First-principles data

NbO6Pb2Ti [#123], neutral Pb vacancy (V(Pb)), 30-atom cell, from the pure elements / PBE (remark: doubtful: it includes the strain energy of another functional's geometry) / formation energy E_f: -0.72 eV
Hf4Co7Ge6 [Im-3m], neutral Co vacancy (4-fold site), 34-atom cell, from the pure elements / PET-OMat-S (machine-learned potential) / formation energy E_f: 1.35 eV
AlCNbTi [#187], neutral Ti vacancy (V(Ti)), under +0.5% of biaxial strain in the (0001) plane, 32-atom cell, from the pure elements / PBEsol / formation energy E_f: 5.18 eV
TiTaAl4 [Amm2], neutral Ta vacancy, 36-atom cell, from the pure elements / LDA / formation energy E_f: 1.11 eV
GeMoSi [#107], neutral Si vacancy (V(Si)), 27-atom cell, from the pure elements / PBEsol / formation energy E_f: 2.63 eV
Ge3Ni4Si [#6], neutral Si vacancy (V(Si)), 32-atom cell, from the pure elements / PBEsol / formation energy E_f: 2.38 eV
CaO3Ta [#221], neutral Ca vacancy (V(Ca)), 40-atom cell, from the pure elements / PBE (remark: doubtful) / formation energy E_f: -0.16 eV
C15 V2Zr [#227], neutral vanadium-on-Zr antisite, 24-atom cell, V-rich / SevenNet-0 (machine-learned potential) / formation energy E_f: 0.55 eV